Ti2Ni3Cu3 [#155] by r²SCAN -> volume 12.2 Å³/atom